Computed values

Within optB86b-vdW, a (001) film of NiCu6 (about 8 Å thick ({311} on the underlying cubic axes), with Au for the outermost Cu) is found to have an electron work function of 5.22 eV.
Within PBEsol, the Ti3CN2(001) surface in I4/mmm, No. 139 (6.4 Å film) is found to have an electron work function of 2.98 eV.
The (010) surface of AlBNP in Cm (4.6 Å film) was studied in PBEsol, where its electron work function equals 4.38 eV.
Within LDA, the LaRu2P2(101) surface in I4/mmm, No. 139 (3.8 Å film) is found to have an electron work function of 4.71 eV.
Within LDA, the Nb2AsP(010) surface in Imm2, No. 44 (6.9 Å film) is found to have an electron work function of 4.94 eV.
Within PBEsol, the (110) surface of LiMg2Pt in Fm-3m (4.5 Å film) is found to have an electron work function of 3.58 eV.
A (001) film of HfC (about 12 Å thick) was studied in r2SCAN, where its electron work function equals 4.18 eV.
Within PBE, a sheet of Mn2SbPSe6 (remark: doubtful) is found to have an electron work function of 4.93 eV.
the TaNbGa6(010) surface in C2/m, No. 12 (7.7 Å film) was studied in PBE, where its electron work function equals 4.26 eV.
the NbFeZn2(110) surface in P4/mmm, No. 123 (7.7 Å film) was studied in BLYP, where its electron work function equals 3.84 eV.
the CaYAgGe(100) surface in C2/m, No. 12 (11.0 Å film) was studied in PBE (remark: doubtful: the k-mesh, or the interpolation on it, may be too coarse), where its electron work function equals 2.87 eV.
A sheet of Hf2Se3Te in Cm, No. 8 (1 layer) was studied in PBE+D3(BJ) (remark: doubtful), where its electron work function equals 4.84 eV.